Simulation summary

Q: What does PBE+D3(BJ) give for BiSb3STe5 (Cm, no. 8)?
A: The mean nearest-neighbour (NN) distance of tellurium for a coordination number of 2 is 2.978 Å.

Q: What does PBE give for SiTeS (I2_12_12_1, no. 24)?
A: The mean nearest-neighbour (NN) distance of tellurium for a coordination number of 2 is 2.526 Å.